| compound | system | functional | remark | result |
|---|---|---|---|---|
| amorphous In-Ga-Zn-O (In:Ga:Zn = 10:1:1) | 6 Ga atoms, pristine, quenched model 6 | r2SCAN | not checked against measurements; a learned potential made the glass | mean initial-state Ga 1s binding-energy shift (of the 4 bonded to 4 O, relative to the mean of all) -0.05 eV |
| amorphous In-Ga-Zn-O (In:Ga:Zn = 3:1:1) | 14 Ga atoms, pristine, quenched model 6 | r2SCAN | not checked against measurements; a learned potential made the glass | mean initial-state Ga 1s binding-energy shift (of the 10 bonded to 4 O, relative to the mean of all) -0.04 eV; mean initial-state Ga 1s binding-energy shift (of the 4 bonded to 5 O, relative to the mean of all) 0.11 eV |